Simulation summary

[transition-state theory on rev-vdW-DF2//r²SCAN+rVV10 (no better than guessing on published processes)] dimerized Si(100) (2×1) with one Si-Cl bond on every dimer atom vs. a-SiO2 with [OH] = 4.1 nm⁻², initial uptake of B2H6 with no inhibitor, precursor partial pressure 10 Pa (remark: this method missed its lab check on sticking probabilities; first steps on ideal surfaces, not a film's selectivity; one patch of a glass that a learned potential made; the limits are for a further step that takes 1 s or no time; the slab has a lower form; this approach missed its lab check on selectivity): lower limit of log10 of the uptake rate on Cl-terminated Si over that on SiO2 (400 °C) = -14.6, lower limit of log10 of the uptake rate on Cl-terminated Si over that on SiO2 (500 °C) = -14.4, lower limit of log10 of the uptake rate on Cl-terminated Si over that on SiO2 (600 °C) = -14.3, upper limit of log10 of the uptake rate on Cl-terminated Si over that on SiO2 (400 °C) = -7.2, upper limit of log10 of the uptake rate on Cl-terminated Si over that on SiO2 (500 °C) = -6.2, upper limit of log10 of the uptake rate on Cl-terminated Si over that on SiO2 (600 °C) = -5.4